Formula  Symmetry  System  Functional  Result
CoSn2  I4/mcm  Ni substituting for Sn, 6.25% Ni  hybrid DFT (HSE06)  electronic density of states near the Fermi level (within about 0.4 eV) 0.390 states/eV per atom
Mg6GaSn intermetallic  P4/mmm  -  HISS  electronic density of states near the Fermi level (within about 0.4 eV) 0.309 states/eV per atom
HfWNbC3 (hafnium tungsten niobium carbide)  P3m1  -  MS0  electronic density of states near the Fermi level (within about 0.4 eV) 0.329 states/eV per atom
CoNiGe4 (cobalt nickel germanide)  Fmmm  Al replacing Ge (Al_{Ge}), 1 out of 16  DFT (PBEsol)  electronic density of states near the Fermi level (within about 0.4 eV) 0.389 states/eV per atom
YScPd4Sn2  R-3m  -  hybrid DFT (HSE06)  electronic density of states near the Fermi level (within about 0.4 eV) 0.370 states/eV per atom
ZnSnBi2 intermetallic  I-42d  -  DFT (PBEsol)  electronic density of states near the Fermi level (within about 0.4 eV) 0.155 states/eV per atom
Pt2AgGa intermetallic  P4/mmm  -  SG4  electronic density of states near the Fermi level (within about 0.4 eV) 0.262 states/eV per atom
Pd3Ni intermetallic  I4/mmm  Pt replacing Ni (Pt_{Ni}), 1 out of 8  DFT (PBEsol)  electronic density of states near the Fermi level (within about 0.4 eV) 1.529 states/eV per atom; degree of spin polarisation around E_F -37.97 %; largest on-site spin moment 0.907 Bohr magnetons
Ba3Au4  R-3  Pt substituting for Au (site 1 of 3), 1 in 16  DFT (r2SCAN)  electronic density of states near the Fermi level (within about 0.4 eV) 0.517 states/eV per atom
NiPtLi12 intermetallic  P2/m  -  MS-PBEl  electronic density of states near the Fermi level (within about 0.4 eV) 0.398 states/eV per atom
LaSc2Rh9  C2/m  -  optB88-vdW  electronic density of states near the Fermi level (within about 0.4 eV) 1.013 states/eV per atom
HfSnS2Te2  Cm  -  DFT (r2SCAN)  electronic density of states near the Fermi level (within about 0.4 eV) 0.273 states/eV per atom
Zr3MoRh2 intermetallic  P4/mmm  neutral Rh vacancy (V_{Rh}), supercell size: 24 atoms  SCAN  electronic density of states near the Fermi level (within about 0.4 eV) 0.744 states/eV per atom
Pt2PdZn4 intermetallic  I4/mmm  Li replacing Zn (Li_{Zn}), 1 out of 16  optPBE-vdW  electronic density of states near the Fermi level (within about 0.4 eV) 0.284 states/eV per atom
TiMoSe3Te  P3m1  S replacing Se (S_{Se}) (site 2 of 3), 1 out of 12  r2SCAN+rVV10  electronic density of states near the Fermi level (within about 0.4 eV) 0.335 states/eV per atom
6R-TaSe2  R3m  Te replacing Ta (Te_{Ta}) (site 2 of 2), 1 out of 8  HISS  electronic density of states near the Fermi level (within about 0.4 eV) 0.353 states/eV per atom
FeRh6Pt intermetallic  P4/mmm  Au replacing Fe (Au_{Fe}), 1 out of 4  DFT (PBEsol)  electronic density of states near the Fermi level (within about 0.4 eV) 1.333 states/eV per atom; degree of spin polarisation around E_F 3.04 %; net μ_spin per cell 2.903 Bohr magnetons; largest on-site spin moment 2.864 Bohr magnetons
Ti2GeN  R-3m  neutral Ti vacancy (V_{Ti}), supercell size: 28 atoms  hybrid DFT (HSE06)  electronic density of states near the Fermi level (within about 0.4 eV) 0.428 states/eV per atom
Ti4C3N  Pm-3m  O replacing N (O_{N}), 1 out of 4  DFT (PBEsol)  electronic density of states near the Fermi level (within about 0.4 eV) 0.259 states/eV per atom
WTi3Mo2C6  C2/m  neutral Ti vacancy (site 2 of 2), 36-atom cell  DFT (PBEsol)  electronic density of states near the Fermi level (within about 0.4 eV) 0.323 states/eV per atom
Ti3WSi8 (titanium tungsten silicide)  C222  In replacing Si (In_{Si}) (next to 9 Si, 4 Ti and 1 W), 1 out of 16  SOGGA  electronic density of states near the Fermi level (within about 0.4 eV) 0.333 states/eV per atom
Mg2HfZrSb4 (magnesium hafnium zirconium antimonide)  P2/m  -  DFT (r2SCAN)  electronic density of states near the Fermi level (within about 0.4 eV) 0.274 states/eV per atom
MnAl12 intermetallic  Im-3  -  WC  electronic density of states near the Fermi level (within about 0.4 eV) 0.295 states/eV per atom
Ca4Rh4In15Sn intermetallic  Amm2  -  DFT (r2SCAN)  electronic density of states near the Fermi level (within about 0.4 eV) 0.221 states/eV per atom